DFT results

orthorhombic La2HfTe5 [Pnma]; r2SCAN+rVV10; ΔEf: -1.53 eV per atom
tetragonal CsHf6Te2Se2 [P-4m2]; r2SCAN+rVV10; ΔEf: -0.91 eV per atom
tetragonal CsLiTe [P4/nmm]; r2SCAN+rVV10; ΔEf: -1.27 eV per atom
tetragonal CsKHf2Ta32Bi4 [P4mm], NM calculation; r2SCAN+rVV10; ΔEf: -0.03 eV per atom